[HSE06 hybrid DFT] monoclinic gallium sesquioxide, Cl_O-Zn_Ga complex, minimum-energy configuration at every charge state (remark: not checked against measurements): ΔEf (q = 0) at a hydrostatic volume change ΔV/V0 = -1.5% = 188 meV, ΔEf (q = 0) at a hydrostatic volume change ΔV/V0 = +1.5% = -184 meV, formation enthalpy change of the defect in charge state 0 with -2% equibiaxial strain in the (001) plane = 314 meV, formation enthalpy change of the defect in charge state 0 with +2% equibiaxial strain in the (001) plane = -292 meV, strain-induced shift in formation energy for charge state q = 0, uniaxial stress along [100], ε = -1% = 18 meV, strain-induced shift in formation energy for charge state q = 0, uniaxial stress along [100], ε = +1% = -16 meV
[PBEsol ΔSCF on r²SCAN+rVV10 geometries] surface-hydroxylated m-HfO2(-111) (2.3 OH_t and 2.3 OH_br per nm²), surface Hf atom (bonded to 6 O, and to F of the adsorbate; 1.5 Å below the adsorbate-free surface's top heavy atom) beside reacted SiMe3F (split into C3H9Si (on O) and F (on Hf)), adsorbed at an areal density of 0.76/nm² (remark: its lab check passed, but had no case like this; other products may be lower; less sure for a transition metal in a compound): Hf 4f7/2 chemical shift referenced to the substrate's own Hf 4f7/2 line = 0.12 eV